Computed values

CoPt9Sn2 [#123], neutral antisite cobalt on the tin sublattice, calculated in a cell of 24 atoms by PBEsol (remark: not the ground state) → density of states within about 0.4 eV of the Fermi level 1.030 states/eV per atom, spin polarisation near the Fermi level -33.68 %, largest spin moment on one atom 2.212 μB
Sr5Ge3 [#140] by HSE06 → density of states within about 0.4 eV of the Fermi level 0.344 states/eV per atom